Computed values

Within LDA, 1T-ZrTe2 in #164 (+1.5% uniaxial deformation along [1-100]) (remark: without LO-TO splitting) is found to have a highest zone-center phonon frequency of 221 cm⁻¹.